{"formula": "rhombohedral PtPd₂CoSe₆", "sg": "R3̄, rhombohedral", "xc": "PET-OMat-S (machine-learned potential)", "C44 [GPa]": 22.17, "frequency of the highest optical mode at Γ in the computed cell [cm^-1]": 221.2, "energy relative to the composition-weighted average of CoPd₃Se₆ and CoPt₃Se₆ in their R3̄ forms [meV atom⁻¹]": 28.20, "Hill-averaged Poisson ratio": 0.300, "longitudinal wave velocity of the polycrystalline aggregate [km/s]": 3.223, "v_t (polycrystal) [km/s]": 1.722}
{"formula": "trigonal FeRbO₆I", "sg": "P312, trigonal", "xc": "PBE0-1/3", "calculated maximum bandgap in the neighbourhood of the Fermi energy [eV]": 4.846, "calculated E_gap (HOMO-LUMO) [eV]": 4.846, "maximum site-projected spin moment [Bohr magnetons]": 1.956}
{"formula": "orthorhombic Fe₃B₄", "sg": "Immm, orthorhombic", "case": "gallium on the boron site (9-fold site), on 1 of 20 sublattice sites", "xc": "GGA-PBEsol", "DOS within ~0.4 eV of E_F [states/eV per atom]": 0.638, "spin polarization near the Fermi level [%]": -28.98, "net spin magnetization integrated over the cell [Bohr magnetons]": 15.71, "maximum site-projected spin moment [Bohr magnetons]": 1.250}
{"formula": "rhombohedral Cs₃PS₃", "sg": "R3m, rhombohedral", "case": "neutral missing cesium atom, 28-site supercell", "xc": "GGA-PBEsol", "remark": "doubtful: the cell isn't fully relaxed", "net spin magnetization integrated over the cell [Bohr magnetons]": 1, "maximum site-projected spin moment [Bohr magnetons]": 0.087}
{"formula": "Nb2MoVS8", "sg": "P-6m2", "case": "Se substituting for S (site 2 of 4), 1 in 24", "xc": "HSE06+D3(BJ)", "energy of substitution [eV]": 0.4}
{"formula": "rhombohedral InKO₂", "sg": "R3̄m, rhombohedral", "case": "neutral potassium self-interstitial, 28-site supercell", "xc": "r²SCAN", "maximum atomic displacement in the host lattice [angstrom]": 0.613}
{"formula": "Zr3Cr2N5", "sg": "C2/m", "case": "neutral Zr vacancy (site 1 of 2), 30-atom cell", "xc": "r²SCAN", "avg. 1NN radial relaxation around the defect (+ outward, − inward) [angstrom]": 0.097, "maximum atomic displacement in the host lattice [angstrom]": 0.159}
{"formula": "cubic Sc₃MgN", "sg": "Pm3̄m, cubic", "xc": "r²SCAN", "a [angstrom]": 4.512}
{"formula": "tetragonal AlNi₄", "sg": "I4/m, tetragonal", "xc": "PET-OMat-S (machine-learned potential)", "G_H [GPa]": 79.40, "modulus of elasticity (Hill average) [GPa]": 208.7, "C11 [GPa]": 272.4, "C12 [GPa]": 133.6, "C13 [GPa]": 154.9, "C33 [GPa]": 251.1}
{"formula": "monoclinic InAu₅", "sg": "P2/m, monoclinic", "case": "(110) surface plane, 5.7 Å thick", "xc": "GGA-PBEsol", "remark": "doubtful: the cells may differ in a second way, such as a distortion that only some of them made, so their differences needn't come from the stated change", "work function Φ [eV]": 5.0}
{"formula": "cubic ZnIrCrTi", "sg": "F4̄3m, cubic", "xc": "vdW-DF-cx+SOC", "DOS within ~0.2 eV of E_F [states/eV per atom]": 0.284, "maximum site-projected spin moment [Bohr magnetons]": 2.863, "largest single-atom μ_orb (magnitude) [Bohr magnetons]": 0.048}
{"formula": "orthorhombic FeMnGe", "sg": "Pmmn, orthorhombic", "xc": "GGA-PBEsol", "remark": "without LO-TO splitting", "highest phonon wavenumber at q = 0 (without LO–TO splitting) [cm^-1]": 309}
{"formula": "monoclinic Lu₂Y₃LaN₆", "sg": "C2, monoclinic", "xc": "GGA-PBEsol", "formation energy [eV per atom]": -1.7}
{"formula": "cubic Laves phase Os₂Th", "case": "iron on the osmium site, on 1 of 16 sublattice sites", "xc": "MS0", "DOS within ~0.4 eV of E_F [states/eV per atom]": 0.964, "spin polarization near the Fermi level [%]": -1.15, "net spin magnetization integrated over the cell [Bohr magnetons]": 2.229, "maximum site-projected spin moment [Bohr magnetons]": 2.485}
{"formula": "tetragonal AuPdTi", "sg": "I4mm, tetragonal", "case": "(100) surface plane, 8.3 Å thick", "xc": "HSE", "work function Φ [eV]": 4.2}
{"formula": "hexagonal NbZrHf₂N₄", "sg": "P6̄m2, hexagonal", "xc": "HSE", "DOS within ~0.4 eV of E_F [states/eV per atom]": 0.282}
{"formula": "tetragonal MoTa₂Si₂", "sg": "P4/mbm, tetragonal", "case": "aluminum on the silicon site, on 1 of 12 sublattice sites", "xc": "r²SCAN", "a [angstrom]": 6.569, "unit cell dimension c [angstrom]": 3.538, "⟨d⟩ from the doped site to its 9 NNs [angstrom]": 2.626, "volume change per atom [%]": 0.569}
{"formula": "BaPdAg2In4", "sg": "R-3m", "case": "(10-10) surface, 6.7 Å film", "xc": "HSE", "calculated energy gap [eV]": 0.0}
{"formula": "Sr2SiF8", "sg": "C2/m", "xc": "GGA-PBEsol", "formation energy [eV per atom]": -3.6}
{"formula": "tetragonal Cu₂SrSi₂", "sg": "I4/mmm, tetragonal", "case": "platinum on the copper site, on 1 of 10 sublattice sites", "xc": "r²SCAN", "energy of substitution [eV]": -1.5}
{"formula": "rhombohedral NbAlC₂", "sg": "R3̄m, rhombohedral", "case": "(112̄0) surface plane, 6.2 Å thick", "xc": "mBEEF", "electron affinity χ [eV]": 4.3}
{"formula": "Mo2Co3Si4", "sg": "Imm2", "xc": "SOGGA", "remark": "doubtful: it includes the strain energy of another functional's geometry", "formation energy [eV per atom]": -0.4}
{"formula": "La2HfO5", "sg": "Cmcm", "case": "neutral Hf vacancy, 48-atom cell, from the pure elements", "xc": "r²SCAN", "E_form [eV]": 17.9}
{"formula": "orthorhombic Ga₃As₂N", "sg": "Cmc2₁, orthorhombic", "xc": "HLE17", "calculated energy gap [eV]": 0.8}